Computed values

crystal  case  method  remark  energy of the parent bulk crystal relative to the bulk monoclinic (P21/c) phase [meV per cation]
free-standing (111) slab of nonpolar orthorhombic (Pbcn) Hf0.5Zr0.5O2 with 8 cation layers  indexed on a 4.9 × 5.7 × 5.2 Å cell, Hf and Zr in alternate planes, bare  r²SCAN on r²SCAN+rVV10 geometries  not checked against measurements  107.4
a free-standing (011) film of 8 cation layers cut from polar orthorhombic (Pca21) ZrO2  polar axis c, with 1 × (O replaced by NH) on each face per 38 Å² cell  r²SCAN on r²SCAN+rVV10 geometries  not checked against measurements  50.0